According to binary-encounter-Bethe (BEB) theory on G0W0 levels//ωB97X-D3(BJ), gaseous FeCpCl(CO)2 (name: dicarbonylchloro(cyclopentadienyl)iron) (remark: not checked against measurements) has a total ionization cross section at an incident electron energy of 10 eV of 0.376 Å², a total ionization cross section at an incident electron energy of 12 eV of 1.53 Å², a total ionization cross section at an incident electron energy of 15 eV of 3.50 Å², a total ionization cross section at an incident electron energy of 20 eV of 7.89 Å², a total ionization cross section at an incident electron energy of 30 eV of 15.2 Å² and a total ionization cross section at an incident electron energy of 50 eV of 22.0 Å².

At the binary-encounter-Bethe (BEB) theory on G0W0 levels//ωB97X-D3(BJ) level, gaseous Mg(OH)(dmap) (name: (1-dimethylamino-2-propoxo)(hydroxo)magnesium) (remark: not checked against measurements) shows a total ionization cross section at an incident electron energy of 10 eV of 0.168 Å², a total ionization cross section at an incident electron energy of 12 eV of 1.04 Å², a total ionization cross section at an incident electron energy of 15 eV of 3.13 Å², a total ionization cross section at an incident electron energy of 20 eV of 7.99 Å², a total ionization cross section at an incident electron energy of 30 eV of 15.2 Å² and a total ionization cross section at an incident electron energy of 50 eV of 21.5 Å².

At the binary-encounter-Bethe (BEB) theory on G0W0 levels//ωB97X-D3(BJ) level, gaseous InMe3(PH3) (name: trimethyl(phosphine)indium) (remark: not checked against measurements) shows a total ionization cross section at an incident electron energy of 10 eV of 0.445 Å², a total ionization cross section at an incident electron energy of 12 eV of 1.38 Å², a total ionization cross section at an incident electron energy of 15 eV of 3.69 Å², a total ionization cross section at an incident electron energy of 20 eV of 8.39 Å², a total ionization cross section at an incident electron energy of 30 eV of 14.8 Å² and a total ionization cross section at an incident electron energy of 50 eV of 19.5 Å².

According to binary-encounter-Bethe (BEB) theory on G0W0 levels//ωB97X-D3(BJ), gaseous Zr(CH2Ph)Cl3 (name: (benzyl)trichlorozirconium) (remark: not checked against measurements) has a total ionization cross section at an incident electron energy of 10 eV of 0.261 Å², a total ionization cross section at an incident electron energy of 12 eV of 1.25 Å², a total ionization cross section at an incident electron energy of 15 eV of 5.32 Å², a total ionization cross section at an incident electron energy of 20 eV of 12.6 Å², a total ionization cross section at an incident electron energy of 30 eV of 22.4 Å² and a total ionization cross section at an incident electron energy of 50 eV of 30.0 Å².

According to binary-encounter-Bethe (BEB) theory on G0W0 levels//ωB97X-D3(BJ), gaseous MgCl(NHMe) (name: chloro(methylamido)magnesium) (remark: not checked against measurements) has a total ionization cross section at an incident electron energy of 10 eV of 0.244 Å², a total ionization cross section at an incident electron energy of 12 eV of 0.736 Å², a total ionization cross section at an incident electron energy of 15 eV of 2.42 Å², a total ionization cross section at an incident electron energy of 20 eV of 5.35 Å², a total ionization cross section at an incident electron energy of 30 eV of 9.10 Å² and a total ionization cross section at an incident electron energy of 50 eV of 11.8 Å².

According to binary-encounter-Bethe (BEB) theory on Hartree-Fock orbitals with an ωB97M-V threshold, gaseous RuH2(CO)3 (name: tricarbonyldihydridoruthenium) (remark: not checked against measurements) has a total ionization cross section at an incident electron energy of 10 eV of 0.0819 Å² and a total ionization cross section at an incident electron energy of 12 eV of 0.472 Å².

At the binary-encounter-Bethe (BEB) theory on G0W0 levels//ωB97X-D3(BJ) level, gaseous VI4 (name: vanadium tetraiodide) (remark: not checked against measurements) shows a total ionization cross section at an incident electron energy of 10 eV of 0.436 Å², a total ionization cross section at an incident electron energy of 12 eV of 2.98 Å², a total ionization cross section at an incident electron energy of 15 eV of 8.13 Å², a total ionization cross section at an incident electron energy of 20 eV of 14.4 Å², a total ionization cross section at an incident electron energy of 30 eV of 21.6 Å² and a total ionization cross section at an incident electron energy of 50 eV of 25.4 Å².

According to binary-encounter-Bethe (BEB) theory on G0W0 levels//ωB97X-D3(BJ), gaseous WS2 (name: tungsten disulfide) (remark: not checked against measurements; a ground state's spin is unsure) has a total ionization cross section at an incident electron energy of 10 eV of 0.361 Å², a total ionization cross section at an incident electron energy of 12 eV of 1.68 Å², a total ionization cross section at an incident electron energy of 15 eV of 4.43 Å², a total ionization cross section at an incident electron energy of 20 eV of 7.83 Å², a total ionization cross section at an incident electron energy of 30 eV of 11.8 Å² and a total ionization cross section at an incident electron energy of 50 eV of 14.0 Å².